Calculated properties

Sr2SnGeP4 [I-4] was studied in r2SCAN meta-GGA, where its density equals 3.911 g/cm³, its mean distance to the nearest neighbour equals 2.528 Å, its lattice constant a equals 7.079 Å, its lattice constant c equals 8.311 Å and its mean distance from the Sr site to its 4 nearest neighbours equals 3.070 Å.